LaYC4 [C2/m, No. 12] / r2SCAN (remark: metallic, and in good metals electrons carry most of the heat) / bulk over shear modulus 2.49 / longitudinal sound speed 5.74 km/s / transverse sound speed 2.94 km/s / mean sound speed 3.29 km/s / Debye temperature 394 K / minimum lattice thermal conductivity 1.0 W/(m K)
Pd5GaSe [P4/mmm, No. 123] / r2SCAN (remark: metallic, and in good metals electrons carry most of the heat) / bulk over shear modulus 3.61 / longitudinal sound speed 4.45 km/s / transverse sound speed 2.00 km/s / mean sound speed 2.25 km/s / Debye temperature 267 K / minimum lattice thermal conductivity 0.75 W/(m K)